Computed values

Crystal  Symmetry  Functional  Colour CIELAB (L*)  Colour CIELAB (a*)  Colour CIELAB (b*)  Colour CIELAB (C*)
orthorhombic Ni3Al2Si  Cmmm  r2SCAN  75  0.00  2  2
Ba2Ir3InSn4  P-4m2  r2SCAN  78  1  18  18
La3Ir4Ga7  C2/m  r2SCAN  79  -1  4  4
orthorhombic ScZr2Zn  Immm  r2SCAN  80  0.00  -1  1
orthorhombic CaMgPtIn  Cmc2_1  r2SCAN  76  9  2  9
monoclinic Sc4Ir2In5  P2/m  r2SCAN  79  0.00  6  6
tetragonal TaRu4Ga3  I4/mmm  r2SCAN  72  4  -5  6
cubic MnCoRuZn  F-43m  r2SCAN  81  0.00  2  2